{"formula": "amorphous Ga-Zn oxide (Ga:Zn = 2:1)", "case": "O atom (of a hydroxyl; neighbours Ga at 1.90 Å (which has 4 O), Zn at 1.99 Å (4 O), Zn at 2.19 Å (4 O); H at 1.005 Å; 1.01 Å from the defect) at interstitial H (charge -1; as a hydroxyl; nearest metals Ga at 2.4 Å, Zn at 2.4 Å, Ga at 2.7 Å, Ga at 2.9 Å and Ga at 2.9 Å)", "xc": "r2SCAN", "remark": "not checked against measurements; a learned potential made the glass; metals trap two of the electrons, and in HSE06 such forms are almost never as stable as charge +1; includes a lasting rearrangement of the glass; without the cell's charged background, about 0.2 eV higher per unit of positive charge; with the core hole its sign may differ", "initial-state O 1s binding-energy shift (relative to its element's mean in the defect-free film) [eV]": 1.10, "initial-state O 1s binding-energy shift (relative to the same atom without the defect) [eV]": 1.92}